DFT results

We ran HSE06 hybrid DFT on a neutral nickel vacancy (V_Ni) (10-fold site) in triclinic Ni3 Si4 in P-1 (35-atom cell, Ni-rich) (remark: doubtful: it includes the strain energy of another functional's geometry) and found that its formation energy E_f is 1.8 eV.
When a neutral Si vacancy (site 6 of 10) in Sn3GeSi10 in Cm (42-atom cell, from the pure elements) is calculated with r²SCAN+SOC (remark: doubtful: it includes the strain energy of another functional's geometry), the formation energy E_f is 2.3 eV.